With HSE06, we obtain for ordered AlP0.5As0.5 (P-4m2, no. 115) (under an applied pressure of 2 GPa) a theoretical energy gap of 1.9 eV. With LDA, we obtain for BiSc4Te4 (C2/m, no. 12) a theoretical energy gap of 0.0 eV. Calculations on Au2Pb5O8 (I4/mmm, no. 139) with r2SCAN yield a formation energy per atom of -0.8 eV/atom. Calculations on GaNiTa (I4mm, no. 107) with r2SCAN yield a ρ0λ within the basal plane of 10.71 10⁻¹⁶ Ω m² and a ρ0 × λ (∥ c) of 10.87 10⁻¹⁶ Ω m². Calculations on AlScY2S6 (R3, no. 146) with LDA yield a directionally averaged hole effective mass (harmonic mean) of 0.483 mₑ. With SCAN, we obtain for Al3Ru4Mo (P4/mmm, no. 123) a formation energy per atom of -0.8 eV/atom. With r2SCAN, we obtain for W3Ta4 (P6/mmm, no. 191) a density of states within about 0.2 eV of the Fermi energy of 0.769 states/eV per atom. With SG4, we obtain for ordered Zr0.5Ti0.5GeO4 (Immm, no. 71) (under an applied pressure of 5 GPa) (remark: without LO-TO splitting) a highest phonon wavenumber at q = 0 (without LO–TO splitting) of 833 1/cm.